InSbSSe2 (P3m1), shear strain of +3% between the [11-20] and [1-100] directions by r2SCAN+D3(BJ) => energy relative to the unstrained cell 1.385 meV/atom, shear stress 0.538 GPa
L21 TiRh2Mn by r2SCAN meta-GGA (remark: without LO-TO splitting) => top optical phonon 244 cm-1
B5N2P2As (R3m) by r2SCAN meta-GGA => density 3.706 g/cm³, mean distance to the nearest neighbour 1.761 Å, lattice constant a 3.026 Å, lattice constant c 37.12 Å, mean distance from the B site to its first shell of neighbours 1.824 Å
CuRu2Nb (P4/mmm) by HSE06 hybrid DFT => bulk modulus 258 GPa
InSn (P4/mmm) by PBEsol+SOC => density of states within about 0.2 eV of the Fermi level 0.552 states/eV per atom
Cu3Zr2Si (R-3m), lattice fixed to that of Zr2Rh3Si by HSE06 hybrid DFT => theoretical band gap 0.00 eV
FeCsF6 (R-3m), lattice fixed to that of FrFeF6 by HSE06 hybrid DFT (remark: without LO-TO splitting) => top optical phonon 684 cm-1
Ni2TiCa (P4/mmm) by DFT (PBEsol) => lowest optical phonon at the zone centre (negative if imaginary) 112.2 cm⁻¹, resistivity from phonons at 300 K (in the basal plane) 15.52 μΩ cm, resistivity from phonons at 300 K (along c) 33.44 μΩ cm, electron-phonon coupling constant λ 0.279, electrons' mean free path at 300 K 6.733 nm
FeIrSrB2 (I-4m2) by r2SCAN meta-GGA => net moment 0.22 μB/atom
Au2HfMg (Fm-3m) by HSE06 hybrid DFT => theoretical band gap 0.00 eV
Ba2Ir2RhAuB4 (C222) by DFT (PBEsol) (remark: without LO-TO splitting) => top optical phonon 633 cm-1
Rb2Pd3Se4 (Fmmm), on the lattice of Cs2Pd3Se4 by HSE06 hybrid DFT => theoretical band gap 1.75 eV
wurtzite GaN (P63mc), ε_biax = -1% in the (10-10) plane by PBEsol on HSE06 bands + SOC => electron mobility at 300 K (mean over directions) 1666 cm²/(V s), electron mobility at 300 K (in the strained plane, on average) 1611 cm²/(V s), electron mobility at 300 K (normal to the strained plane) 1776 cm²/(V s), hole mobility at 300 K (mean over directions) 89.35 cm²/(V s), hole mobility at 300 K (in the strained plane, on average) 108.2 cm²/(V s), hole mobility at 300 K (normal to the strained plane) 51.68 cm²/(V s); vs experiment: unstrained GaN (wurtzite, P63mc): electron mobility = 1250 cm²/(V s) (298 K), hole mobility = 30 cm²/(V s)
CaBa2GeTe4 (P2/m) by SevenNet-l3i5 (machine-learned potential) => energy of formation -1.28 eV/atom
Zr2V3Cr (R-3m) by HSE06 hybrid DFT (remark: without LO-TO splitting) => top optical phonon 261 cm-1
LiAgRh4 (Pmmm), shear strain of +1.2% between the [010] and [001] directions by HISS+SOC => theoretical band gap 0.00 eV